DFT results

Formula  Symmetry  System  Functional  Remark  Electron affinity χ [eV]  measured
Zn3SSe2  Cmc2_1, no. 36  (100)-oriented surface, 11.7 Å thick film  HSE06@PBE  -  3.40  -
Ge3C  P3m1, no. 156  (11-20)-oriented surface, 7.1 Å thick film  PBE+D3(BJ)  -  4.30  -
thorium oxyselenide  P4/nmm, no. 129  (100)-oriented surface, 8.0 Å thick film  PBEsol  -  2.89  -
SnGeSi  C2/m, no. 12  (001)-oriented surface, 16.0-Å-thick slab passivated with hydrogen  PBEsol  -  3.99  -
zinc-blende SiGe  F-43m  (110) surface, 3.9 Å film, hydrogen-capped  HSE06@PBE  -  2.50  -
orthorhombic MgSiN2  Pna21  (010) surface, 9.7 Å film  PBE0@PBE  -  1.85  -
monoclinic ZrO2  P21/c  (001) surface, 5.3 Å film  r2SCAN  doubtful: the cells may differ in a second way, such as a distortion that only some of them made, so their differences needn't come from the stated change  2.97  ZrO2 (phase not stated): electron affinity = 2.4 eV
sodium niobium oxide  R3c, no. 161  (11-20)-oriented surface, 8.2 Å thick film  PBE0@PBE  -  3.24  -